DFT results

At the r2SCAN meta-GGA level, a Ga atom (bonded to 4 O at 1.81 to 1.91 Å) (the lower in coupling of 2 such) in low-density amorphous InGaZnO4 (4.75 g/cm³) (quenched structure 2, no defects) (remark: such values missed their lab check; a learned potential made the glass) shows a C_Q(⁷¹Ga) of -13.7 MHz and an asymmetry parameter η of the electric field gradient tensor of 0.82.
According to r2SCAN+rVV10, octafluorocyclobutane adsorbed on Si(100)-(2×1), with one H on each dimer atom (coverage 0.85 per nm², intact) has a min. nonbonded d(C···H), C in adsorbate, H in surface of 2.73 Å.
According to DD-PBE0 on HSE06 geometries, a La dopant on a Hf site in m-HfO2 (charge +1, spin 1, about C1 symmetry, nucleus: O with 3 Hf at 2.08 to 2.25 Å and 1 O at 2.29 Å, 2.29 Å from the atom with the most spin) (remark: a lower, rearranged state exists) has an isotropic ¹⁷O hyperfine constant A_iso of -25.4 MHz, an anisotropic part b of the ¹⁷O hyperfine interaction (A∥ = a_iso + 2b) of -33.9 MHz, a nuclear quadrupole coupling constant of ¹⁷O of -6.94 MHz and a spin density integrated over the atom's Voronoi cell of 0.424 electrons.
At the transition-state theory on HSE06-D3(BJ)//r2SCAN+rVV10 level, the reaction [C4H12NSi]* + Ru(acac)2(CO)2 → [C4H12NSi]Ru(acac)2(CO)* + CO (Ru(acac)2(CO)2 = bis(acetylacetonato)dicarbonylruthenium) at a full inhibitor layer of bis(dimethylamino)dimethylsilane (bound by SiMe2(NMe2)2 + H* → SiC4H12N* + C2H7N; 2.1 per nm²) on amorphous SiO2 with 4.1 OH per nm² (1.45 nm² cell, gas at 10 Pa) (remark: not checked against measurements; one patch of a glass that a learned potential made; the slab has a lower form; with estimated vibrations) shows a log10 of the net rate per site in s⁻¹ at 150 °C, for this reaction in the absence of competing ones of -21.4, a log10 of the net rate per site in s⁻¹ at 250 °C, for this reaction in the absence of competing ones of -18.1 and a log10 of the net rate per site in s⁻¹ at 350 °C, for this reaction in the absence of competing ones of -15.8.
At the r2SCAN+rVV10//rev-vdW-DF2 level, scission of surface-bound CHNH into surface-bound CH and NH on Ru(0001) (remark: not checked against measurements) shows a reaction energy relative to isolated adsorbed species, without coadsorbate interactions of -1.12 eV.
At the rev-vdW-DF2 level, the surface reaction Al(C2H5)(ads) + H(ads) → Al(ads) + C2H6(ads) on Al-terminated Al3Ti(110) (remark: this method missed its lab check) shows an energy barrier measured from the isolated adsorbed reactants of 1.70 eV.
According to transition-state theory on rev-vdW-DF2//r2SCAN+rVV10, the reaction O-H* + MoCl5 → O-MoCl4* + HCl at a full inhibitor layer of (dimethylamino)trimethylsilane (bound by SiMe3(NMe2) + H* → SiC3H9* + C2H7N; 2.0 per nm²), less one molecule per cell, on β-Si3N4(0001) with 6.0 × 10¹⁴ cm⁻² OH and 6.0 × 10¹⁴ cm⁻² NH (1.50 nm² periodic slab, gas held at 10 Pa) (remark: not checked against measurements; from a constrained structure, not a true saddle; the slab has a lower form; with estimated vibrations) has a log10 of the net rate per site in s⁻¹ at 250 °C, for this reaction in the absence of competing ones of 0.2, a log10 of the net rate per site in s⁻¹ at 400 °C, for this reaction in the absence of competing ones of 0.0 and a log10 of the net rate per site in s⁻¹ at 550 °C, for this reaction in the absence of competing ones of -0.1.
According to DFT (PBEsol), a single Mo adatom on one layer of pseudomorphic Co on Rh(111) (remark: the adatom is metastable, as it's lower once it enters or rearranges the surface; it's partly embedded in the top layer; the added element's arrangement is assumed) has a nearest Co neighbor distance at the minimum-energy binding site of 2.20 Å, a height above the topmost atom of the clean surface at the most stable adsorption site of 0.84 Å, an atoms-in-molecules (AIM) charge at the lowest-energy site of 0.51 e and an absolute Hirshfeld spin moment of the adatom at its most stable site of 0.57 Bohr magnetons.
According to DD-PBE0, F on O's site in amorphous In-Ga-Zn oxide (In:Ga:Zn = 2:3:1) (at an O site originally bonded to Ga at 1.88 Å, Ga at 2.02 Å, Zn at 2.12 Å, In at 2.22 Å, Fermi level at the conduction band minimum, against ½F2 and ½O2) (remark: a learned potential made the glass; not checked against measurements; one site in one model) has a formation energy in charge state +1 of -0.09 eV and a formation energy in charge state -1 of 0.78 eV.